Calculated properties

r2SCAN predicts that the rhombohedral GeTe(11-20) surface (16.9 Å film) has an electron affinity (EA) of 4.1 eV. Experiment gives GeTe (R3m) an electron affinity of 4.2 eV (2e+20 carriers per cm³, from Al-Al2O3-GeTe junction, tunnelling).